polar orthorhombic (Pca21) ZrO2 with Ga on 6.25% of the cation sites and compensating vacancies on 1.56% of the O sites, (001) film at +2% biaxial strain, one quasi-random Zr30Ga2O63 cell by r2SCAN+rVV10 => mean Born charge of gallium 3.46 e, mean Born charge of zirconium 5.33 e, mean Born charge of oxygen -2.65 e